First-principles data

Within PBEsol, orthorhombic Y4IrTe3 (Cmmm) (P2/m ordered phase) is found to have a computed band gap of 0.0 eV.
monoclinic Hg3S2Te (Cc) (P1 ordered phase) was studied in AM05 (remark: doubtful: it includes the strain energy of another functional's geometry), where its energy relative to the Imm2 order equals -0.904 meV/atom.
rhombohedral Li2MgZnN2 (R3m) was studied in PBEsol+SOC, where its computed smallest direct gap equals 1.418 eV.
rhombohedral W3VCrN5 (R3m) (under an applied pressure of 4.5 GPa) was studied in HSE12s (remark: not the ground state), where its computed band gap equals 0.0 eV.
monoclinic Y2TaNbO8 (P2) was studied in r²SCAN, where its computed band gap equals 4.0 eV.
cubic Pd7Pb (Fm-3m) was studied in HSE06, where its volume equals 16 Å³ per atom.
Within PBEsol, trigonal CGe13Si2 (P3m1) ((0001) in-plane biaxial strain of +1%) is found to have a density of states within about 0.4 eV of the Fermi level of 0.090 states/eV per atom, an energy relative to the unstrained cell of 2.263 meV/atom and a mean in-plane stress, positive in tension of 1.772 GPa.
Within LDA, LaPtSi2 (Cmcm) is found to have a density of states within about 0.2 eV of the Fermi level of 0.493 states/eV per atom.
Within SevenNet-l3i5 (machine-learned potential), monoclinic MgCdZnSe2S (P21) is found to have a volume of 25 Å³ per atom.
monoclinic AlIn3Ga4P6Sb2 (Pm) was studied in PBEsol, where its volume equals 24 Å³ per atom.
Within r²SCAN, orthorhombic SrPd2In (Pmma) ((001) in-plane biaxial strain of +1%) is found to have a density of states within about 0.2 eV of the Fermi level of 0.381 states/eV per atom, an energy relative to the unstrained cell of 1.682 meV/atom and a mean in-plane stress, positive in tension of 1.206 GPa.
Within PBEsol, rhombohedral In2Ga5N7 (R3m) is found to have a volume of 13 Å³ per atom.
tetragonal YbSbO4 (I41/amd) was studied in PBEsol, where its lowest optical phonon at the zone centre (negative if imaginary) equals 49.57 cm⁻¹.
Within HSE06, hexagonal NaNbSe2 (P-6m2) is found to have a computed band gap of 0.8 eV.
Within PBEsol, tetragonal Re2Co2Pd2GaAl (P-4m2) is found to have an elastic constant C13 of 207.4 GPa, an elastic constant C33 of 343.1 GPa, an elastic constant C44 of 77.37 GPa, a largest spin moment on one atom of 0.686 μB, a Poisson's ratio (Hill average) of 0.386 and a longitudinal speed of sound in a polycrystal of 4.950 km/s.
Within HLE17, Ca2CPNIBr (Pm) (remark: doubtful) is found to have a mean electron mass of 2.63 electron masses.
Co2NiIrAl4 (Pmm2) was studied in optB88-vdW (remark: doubtful: it includes the strain energy of another functional's geometry), where its energy of formation equals -0.7 eV per atom.
hexagonal Sc6RuSe2 (P-62m) was studied in SCAN, where its computed band gap equals 0.0 eV.
Within GLLB-SC, tetragonal PbCdSe2 (I-42d) is found to have a hole mass (harmonic mean over directions) of 1.132 m_e.
tetragonal AgIn5 (P4/mmm) was studied in PBEsol, where its computed band gap equals 0.0 eV.
rhombohedral Sn7S6Se (R-3) was studied in r²SCAN, where its volume equals 25 Å³ per atom.
Within LDA, hexagonal Y3NiAl3Ge2 (P-62m) is found to have an energy of formation of -0.8 eV per atom.
cubic RaSrCaFeO6 (F-43m) was studied in PBEsol+U, where its volume equals 14 Å³ per atom.
monoclinic NbMn2Te6 (C2/m) ((010) in-plane biaxial strain of -1.6%) was studied in HSE06, where its net moment equals 0.7 μB per atom.